Computed values

Formula & Symmetry & System & Method & Remark & Surface formation energy [J/m2] & experiment \\
\hline
TaWGe2Si2 & Amm2 & (010) surface, 9.3 Å film & LDA & doubtful: it includes the strain energy of another functional's geometry & 2.31 & - \\
trigonal CuAgInSn & P3m1 & (11-20) slab, 6.4 Å thick film & GGA-PBEsol & - & 0.76 & - \\
trigonal Tl2As2TiS6 & P-3 & (10-10) slab, 17.2 Å thick film & r²SCAN & doubtful: it includes the strain energy of another functional's geometry & 0.32 & - \\
orthorhombic ordered Hf0.5Zr0.5C & Pmmn & (0 1 0) slab, 7.0 Å thick film & PET-OMat-S (machine-learned potential) & - & 1.67 & - \\
AlB2-type scandium diboride & - & (11-20) slab, 7.8 Å thick film & GGA-PBEsol & - & 3.25 & - \\
hexagonal ZrBeSi & P63/mmc & (11-20) slab, 5.6 Å thick film & LDA & doubtful: it includes the strain energy of another functional's geometry & 2.79 & - \\
LiBeAs & P4/nmm & (100) surface, 11.3 Å film & r²SCAN+D3(BJ) & doubtful: it includes the strain energy of another functional's geometry & 0.85 & - \\
trigonal MnVBi2 & P-3m1 & (11-20) slab, 8.4 Å thick film & PET-OMat-S (machine-learned potential) & - & 0.73 & - \\
orthorhombic RbYCdAs2 & Cmc21 & (0 1 0) slab, 22.5 Å thick film & GGA-PBE & doubtful: it includes the strain energy of another functional's geometry & 0.87 & - \\
Nb2CrMnP2 & Pmn21 & (100) surface, 7.0 Å film & AM05 & doubtful: it includes the strain energy of another functional's geometry & 2.89 & - \\
Au2Cu3 & C2/m & (001) surface, 16.7 Å film & EAM (force field) & - & 1.49 & Cu0.6Au0.4 (alloy): mean surface energy 0.93 J/m² (1123 K) \\
pyrite-type tin dioxide & Pa-3 & (0 0 1) slab, 5.1 Å thick film & RPBE & doubtful: it includes the strain energy of another functional's geometry & 1.07 & - \\
zinc-blende HgSe & F-43m & (110) surface, 8.8 Å film & Stillinger-Weber (force field) & - & 0.53 & - \\
Hg2SSe & Cm & (010) surface, 4.3 Å film & GGA-PBEsol & - & 0.14 & - \\
Ni2GeSi & Pmm2 & (110) surface, 4.5 Å film & PET-OMat-S (machine-learned potential) & - & 0.77 & - \\
TaOs2Al & Fm-3m & (110) surface, 6.5 Å film & GGA-PBEsol & - & 3.11 & - \\